Cl6MnRbRh (space group P312) by r2SCAN+U+rVV10 => electron mass (in the ab plane) 9.9 m_e, electron mass (along c) 7.9 m_e
AgCuO4V (space group I-4) by r²SCAN => electron mass (in the ab plane) 2.8 m_e, electron mass (along c) 1.2 m_e
Ba3FeO9Ta2 (space group C2/m) by r2SCAN+U => electron mass (along b) 0.80 m_e, electron mass (at 14° from [101]) 0.85 m_e, electron mass (at 21° from c) 1.3 m_e
H5KO8P2 (space group P21/c) by r²SCAN => electron mass (at 10° from a) 0.53 m_e, electron mass (at 10° from the normal to the ab plane) 0.54 m_e, electron mass (along b) 0.56 m_e
Bi2NiSnO6 (space group P21/c) by r2SCAN+U => electron mass (along b) 1.1 m_e, electron mass (at 16° from a) 2.1 m_e, electron mass (at 16° from the normal to the ab plane) 2.9 m_e
C2H8N4O6Zn (space group P-1) by r2SCAN+rVV10 => electron mass (at 5° from [101]) 5.4 m_e, electron mass (at 25° from [110]) 36 m_e
S6Sc3Sn (space group R-3) by r²SCAN => electron mass (in the ab plane) 0.95 m_e, electron mass (along c) 0.58 m_e
CsHgNaSe (space group P4/nmm) by r2SCAN+rVV10 => electron mass (in the ab plane) 0.24 m_e, electron mass (along c) 0.76 m_e
Co3O8Zn2 (space group P63mc) by r2SCAN+U => electron mass (in the ab plane) 7.5 m_e
AsH4NO2 (space group P21/c) by r2SCAN+rVV10 => electron mass (along b) 0.60 m_e, electron mass (along a) 1.6 m_e, electron mass (normal to the ab plane) 4.2 m_e
K2NiO6P2 (space group R-3m) by r2SCAN+U => electron mass (in the ab plane) 46 m_e, electron mass (along c) 22 m_e
Cl4H2ScY (space group P-6m2) by r2SCAN+rVV10 => electron mass (in the ab plane) 2.6 m_e